Calculated properties

Q: What does HSE06 give for Ta4Ti3 (space group P6/mmm) (remark: doubtful: it includes the strain energy of another functional's geometry)?
A: The formation energy from the elements is 0.2 eV/atom.

Q: What does r2SCAN+rVV10 give for Sn6AuNi5 (space group R-3)?
A: The formation energy from the elements is -0.2 eV/atom.

Task: estimate the PBEsol result for Ba2PtI (space group P21/m).
Answer: formation energy from the elements -1.2 eV/atom

Q: What does SOGGA11 give for Ca4NSbTe (space group Cmcm) (remark: doubtful: it includes the strain energy of another functional's geometry)?
A: The formation energy from the elements is -1.2 eV/atom.

Task: estimate the r2SCAN+SOC result for stannite ZnAg2SiS4.
Answer: formation energy from the elements -0.6 eV/atom

Task: estimate the r2SCAN+SOC result for Cd4SnSe5 (space group I-4).
Answer: formation energy from the elements -0.6 eV/atom

Task: estimate the PBEsol result for Mo3CrZrTa (space group R3m).
Answer: formation energy from the elements 0.0 eV/atom

Task: estimate the HSE06 result for Zn3WN4 (space group I-42m) (remark: doubtful: it includes the strain energy of another functional's geometry).
Answer: formation energy from the elements -0.3 eV/atom

Q: What does PET-OMat-S (machine-learned potential) give for YSnN2 (space group R-3m)?
A: The formation energy from the elements is -0.5 eV/atom.

Q: What does PBEsol give for SiCO2Cl (space group C2/m)?
A: The formation energy from the elements is -1.0 eV/atom.

Q: What does WC give for CuAuHf2 (space group P4/mmm)?
A: The formation energy from the elements is -0.3 eV/atom.

Task: estimate the PBEsol result for Zr2GeSiO8 (space group I-4).
Answer: formation energy from the elements -2.9 eV/atom

Q: What does HSE06 give for AlAu4Ti (space group Cmmm)?
A: The formation energy from the elements is -0.4 eV/atom.

Q: What does r2SCAN+rVV10 give for ScZn2NO2 (space group Cmc21)?
A: The formation energy from the elements is -1.8 eV/atom.

Q: What does OFR2 give for Pd10CdIn (space group C2/m)?
A: The formation energy from the elements is -0.3 eV/atom.

Task: estimate the rVV10 result for GaPtF6 (space group C2/m).
Answer: formation energy from the elements -1.9 eV/atom

Q: What does RPA@r2SCAN give for ScGe2SbSe5 (space group Cm)?
A: The formation energy from the elements is -0.6 eV/atom.

Q: What does MACE-MPA-0 (machine-learned potential) give for SnHg7 (space group Fm-3m)?
A: The formation energy from the elements is 0.0 eV/atom.

Task: estimate the HSE06 result for La2PtGa (space group Amm2) (remark: doubtful: it includes the strain energy of another functional's geometry).
Answer: formation energy from the elements -0.9 eV/atom

Q: What does r2SCAN+D3(BJ)-ATM give for BaMgO2 (space group P3121)?
A: The formation energy from the elements is -2.9 eV/atom.

Q: What does LAK give for Pt3Cu5 (space group R-3m)?
A: The formation energy from the elements is -0.2 eV/atom.

Task: estimate the HSE06 result for Al3Nb2 (space group P4/m).
Answer: formation energy from the elements -0.4 eV/atom

Q: What does r2SCAN+D3(BJ) give for AlZnMg (space group Cmcm) (remark: doubtful: it includes the strain energy of another functional's geometry)?
A: The formation energy from the elements is 0.0 eV/atom.

Q: What does r2SCAN give for Zn3Mg3S2Te2Se2 (space group Cm)?
A: The formation energy from the elements is -1.0 eV/atom.

Task: estimate the HSE06 result for AlNiRuNb (space group I-4m2).
Answer: formation energy from the elements -0.6 eV/atom

Task: estimate the RPA@r2SCAN result for Cr2AlB (space group P63/mmc).
Answer: formation energy from the elements -0.1 eV/atom

Q: What does PET-OMat-S (machine-learned potential) give for CoRuSc2 (space group Fm-3m)?
A: The formation energy from the elements is -0.4 eV/atom.

Task: estimate the rVV10 result for Al2CdZnBr8 (space group P1).
Answer: formation energy from the elements -1.2 eV/atom

Q: What does BEEF-vdW give for ordered Hf0.5Ti0.5Ta2 (space group F-43m)?
A: The formation energy from the elements is 0.2 eV/atom.

Task: estimate the HSE06 result for HgPbSn2Te4 (space group P2/m).
Answer: formation energy from the elements -0.3 eV/atom

Task: estimate the PBEsol+D3(BJ) result for Ba2MgO3 (space group P-3m1).
Answer: formation energy from the elements -2.7 eV/atom

Task: estimate the revTPSS result for Al2GaN2Sb (space group I-4m2) (remark: doubtful: it includes the strain energy of another functional's geometry).
Answer: formation energy from the elements -0.3 eV/atom